Computed values

LDA gives wurtzite silicon carbide (initial structure: wurtzite) (remark: doubtful: it includes the strain energy of another functional's geometry) an energy difference ΔE with respect to the P63mc phase of 3.16 meV/atom. WC gives 15R-ZnS (R3m) an energy difference ΔE with respect to the P63mc phase of 0.36 meV/atom.